DFT results

[r²SCAN] B2 Ni1 Sc1 (Pnma), no spin: formation energy from the elements = -0.7 eV/atom
[GGA-PBE] Ba1 Li2 Se4 Ti1 (Fddd), no spin: formation energy from the elements = -1.4 eV/atom
[GGA-PBE] chromium(III) tantalate (I41md): formation energy from the elements = -2.5 eV/atom
[r2SCAN+rVV10] CsMo3S3 (P63/m): formation energy from the elements = -1.0 eV/atom
[GGA-PBE] cesium titanium(IV) iodide (Fm-3m): formation energy from the elements = -1.1 eV/atom
[r2SCAN+rVV10] As1 Cu2 La2 Sb3 (I4mm): formation energy from the elements = -0.9 eV/atom
[GGA-PBE] Bi1 Cu1 K2 (Cmcm): formation energy from the elements = -0.2 eV/atom
[r2SCAN+D4] As1 F8 N1 S2 (P21/m): formation energy from the elements = -1.6 eV/atom
[r²SCAN] Fe1 Ge1 Ni1 (Cmcm): formation energy from the elements = -0.1 eV/atom
[r²SCAN] Lu3 N1 S3 (R3c): formation energy from the elements = -2.1 eV/atom
[r2SCAN+rVV10] Cs6 S9 Ti2 (Pm): formation energy from the elements = -1.4 eV/atom
[r²SCAN] La9Co (P-3m1): formation energy from the elements = 0.0 eV/atom
[r²SCAN] Br6 Ca1 Cs2 Ge1 (Fm-3m): formation energy from the elements = -1.7 eV/atom
[r2SCAN+D3] CuTe2I (P21/c): formation energy from the elements = -0.1 eV/atom
[r²SCAN] Li1 Mn2 O6 Ru1 (R3): formation energy from the elements = -1.8 eV/atom
[r²SCAN] La2 Ni12 Si5 (R-3m), no spin: formation energy from the elements = -0.4 eV/atom